## a-InGaZnO4 cooled at a rate of 3 × 10¹² K/s, nearest metal to an H on metal at interstitial H (charge -1)
r2SCAN ΔSCF results
remark: not checked against measurements; a learned potential made the glass; without the cell's charged background, about 0.2 eV higher per unit of positive charge; some sites include a lasting rearrangement of the glass; most sites probably have a lower form
average Ga 2p chemical shift at 6 gallium sites from the mean gallium binding energy in the defect-free film: -0.25 eV
minimum Ga 2p core-level binding-energy shift over 6 Ga sites (relative to the Ga mean in the defect-free film): -0.42 eV
shift in Ga 2p core-electron binding energy (ΔCEBE) from the Ga average of the film without defects, maximum of 6 gallium sites: -0.09 eV

## amorphous Ga2O3, Ga atom (with a share of the trapped electrons; neighbours O at 1.88, 1.94 and 1.95 Å; nearest metal Ga at 2.41 Å; 3.75 Å from the defect) at interstitial H (charge -1; as a hydroxyl; nearest metals Ga at 2.2 Å, Ga at 2.7 Å, Ga at 3.0 Å, Ga at 3.2 Å and Ga at 3.3 Å)
HSE06 ΔSCF on r2SCAN geometries results
remark: not checked against measurements; a learned potential made the glass; metals trap two of the electrons, and in HSE06 such forms are almost never as stable as charge +1; includes a lasting rearrangement of the glass; without the cell's charged background, about 0.2 eV higher per unit of positive charge
Ga 2p core-level shift (CLS) from the mean Ga binding energy in the pristine film: -0.77 eV